First-principles data

bare rutile TiO₂(110), ordered monolayer of the carboxylic acid C12H22O2 (R-COOH → RCOO* + H*, R = undec-10-enyl, H* on a surface anion), packing density 3.49 molecules/nm², 2 per supercell
functional: optB88-vdW on rev-vdW-DF2 geometries
remark: this kind of calculation missed its lab check; sensitive to the slab's thickness; such changes were mostly too negative; protons moved, so the layer isn't quite the equation's product
ΔWF upon coating (vacuum-level offset, band bending not included): -1.42 eV

bare NiAl(110) surface, ordered monolayer of the phosphonic acid C12H27O3P (R-PO(OH)2 → RPO3H* + ½ H2, R = dodecyl), packing density 3.46 molecules/nm², 2 per supercell
functional: r²SCAN+rVV10 on rev-vdW-DF2 geometries
remark: this kind of calculation missed its lab check; such changes were mostly too negative
work function change upon coating: -1.79 eV

clean Ta(110), ordered monolayer of the amine C4H11N (R-NH2 → RNH2*, R = butyl), packing density 3.72 molecules/nm², 2 per supercell
functional: rev-vdW-DF2
remark: this kind of calculation missed its lab check; such changes were mostly too negative
work function change upon coating: -2.59 eV

clean monoclinic ZrO₂(1̄11), ordered monolayer of the thiol C12H23F3S (R-SH → RS* + H*, R = 12,12,12-trifluorododecyl, H* on a surface anion), packing density 2.25 molecules/nm², 1 per supercell
functional: rev-vdW-DF2
remark: this kind of calculation missed its lab check; such changes were mostly too negative
ΔWF upon coating (vacuum-level offset, band bending not included): -0.34 eV

bare hexagonal La2O3(0001), ordered monolayer of the alcohol C8H18O (R-OH → RO* + H*, R = octyl, H* on a surface anion), 4.99 molecules per nm², 2 per cell
functional: BEEF-vdW on rev-vdW-DF2 geometries
remark: this kind of calculation missed its lab check; such changes were mostly too negative; includes a rearrangement of the surface
ΔWF upon coating (vacuum-level offset, band bending not included): -0.87 eV

bare RuAl(110) surface, ordered monolayer of the thiol C12H10S (R-SH → RS* + ½ H2, R = biphenyl-4-yl), packing density 3.99 molecules/nm², 2 per supercell
functional: BEEF-vdW on rev-vdW-DF2 geometries
remark: this kind of calculation missed its lab check; r2SCAN+rVV10's magnetism here may be an artefact; such changes were mostly too negative
work function change upon coating: -1.12 eV

bare tetragonal SrTiO3(001), SrO-ended, ordered monolayer of the phosphonic acid C18H39O3P (R-PO(OH)2 → RPO3H* + H*, R = octadecyl, H* on a surface anion), 2.2 molecules per nm², 2 per cell
functional: BEEF-vdW on rev-vdW-DF2 geometries
remark: this kind of calculation missed its lab check; such changes were mostly too negative; protons moved, so the layer isn't quite the equation's product; includes a rearrangement of the surface
ΔWF upon coating (vacuum-level offset, band bending not included): 2.05 eV

clean Ru(0001), ordered monolayer of the carboxylic acid C8H8O2 (R-COOH → RCOO* + ½ H2, R = benzyl), packing density 3.17 molecules/nm², 1 per supercell
functional: BEEF-vdW on rev-vdW-DF2 geometries
remark: this kind of calculation missed its lab check; such changes were mostly too negative
work function change upon coating: -1.14 eV

clean W(110), ordered monolayer of the carboxylic acid C13H23F3O2 (R-COOH → RCOO* + ½ H2, R = 12,12,12-trifluorododecyl), packing density 4.04 molecules/nm², 2 per supercell
functional: BEEF-vdW on rev-vdW-DF2 geometries
remark: this kind of calculation missed its lab check; such changes were mostly too negative; a carboxylate has bent over, and binds through its carbon too
work function change upon coating: -0.40 eV

clean Rh(111), ordered monolayer of the carboxylic acid C13H10O2 (R-COOH → RCOO* + ½ H2, R = biphenyl-4-yl), packing density 4.02 molecules/nm², 2 per supercell
functional: r²SCAN+rVV10 on rev-vdW-DF2 geometries
remark: this kind of calculation missed its lab check; such changes were mostly too negative
work function change upon coating: -1.71 eV

bare Ga₂O₃(010) in its β phase, ordered monolayer of the carboxylic acid C5H10O2 (R-COOH → RCOO* + H*, R = butyl, H* on a surface anion), packing density 4.37 molecules/nm², 3 per supercell
functional: r²SCAN+rVV10 on rev-vdW-DF2 geometries
remark: this kind of calculation missed its lab check; such changes were mostly too negative
ΔWF upon coating (vacuum-level offset, band bending not included): -1.65 eV

bare MgO(100) surface, ordered monolayer of the amine C6H7N (R-NH2 → RNH2*, R = phenyl), packing density 4.55 molecules/nm², 2 per supercell
functional: optB88-vdW on rev-vdW-DF2 geometries
remark: this kind of calculation missed its lab check; such changes were mostly too negative; not every molecule is bonded to the surface
ΔWF upon coating (vacuum-level offset, band bending not included): -0.48 eV